DFT results

Calculations on a germanium dopant on an antimony site ($\mathrm{Ge_{Sb}}$) in Al$_6$P$_5$Sb (C2, no. 5) (sublattice concentration 1/4) with TASK yield a computed widest band gap in the vicinity of the Fermi level of 1.550 eV and a computed E$_{LUMO}$ − E$_{HOMO}$ of 0.000 eV.
With DD-r²SCANH, we obtain for tetragonal SiS$_2$ a computed widest band gap in the vicinity of the Fermi level of 4.828 eV and a computed E$_{LUMO}$ − E$_{HOMO}$ of 4.828 eV.